r2SCAN run on TiSeO5 (C2/c) finished: volume = 13.5 Å³ per atom
PBEsol+DMFT run on Cu2Pt2Co3 (C2/m) finished: largest lasting moment of a d shell in the paramagnet = 1.216 μB, largest instantaneous moment of a d shell = 1.745 μB, mass enhancement of the quasiparticles = 2.941
AM05 run on Cs2PbHgCl6 (P4/mmm), P4/mmm order with 33% unlike pairs (remark: doubtful: it includes the strain energy of another functional's geometry) finished: energy relative to the Fm-3m order = 5.160 meV/atom
r2SCAN run on Ga2HgO2Se2 (P1) finished: elastic Debye temperature = 232.2 K
PBEsol run on Mg2AgO6I (R3) finished: onset of strong absorption (10 per μm) = 3.453 eV, reflectance at 589 nm = 12.97 %, refractive index at 589 nm = 2.075, extinction coefficient at 589 nm = 0.287, refractive index at 193 nm = 2.118, extinction coefficient at 193 nm = 0.558
PET-OMat-S (machine-learned potential) run on CuNi2Co3 (P4mm) finished: bulk modulus = 180 GPa
PBEsol run on ZnAu5 (P-62m), -1% uniaxial strain along [0001] finished: volume = 16.7 Å³ per atom
rev-vdW-DF2 run on silver tetrachlorogallate (P-1) finished: energy of formation = -1.03 eV per atom
PBEsol run on TiBi2CaO6 (R3), at 8 GPa finished: volume = 12.8 Å³ per atom
LDA run on Mn2IrRh2PtAl2 (I-4) finished: net moment = 1.10 μB per atom
SevenNet-l3i5 (machine-learned potential) run on Ba2SO (C2/m), P2/m order with 25% unlike pairs finished: volume = 26.7 Å³ per atom
PET-MAD-S 1.6 (machine-learned potential) run on CsRb3P2Br10 (Pmm2), on the lattice of CsRb3P2Cl10 finished: shear modulus (Hill average) = 11.95 GPa, Young's modulus (Hill average) = 31.32 GPa, Poisson's ratio (Hill average) = 0.311, longitudinal speed of sound in a polycrystal = 3.228 km/s, transverse speed of sound in a polycrystal = 1.691 km/s, elastic Debye temperature = 179.1 K